DFT results

Compound & Space group & Method & Structural energy difference relative to the R3m form [meV/atom] \\
\hline
carborundum & P6$_3$/mmc, no. 194 & GFN1-xTB (tight binding) & 853.0 \\